First-principles data

According to r²SCAN, monoclinic Pd5CuGe in C2/c has an absorption of a small sphere in water (400 to 700 nm) of 18 μm²/μm³ and an absorption of a small sphere in water (700 to 1350 nm) of 4.4 μm²/μm³.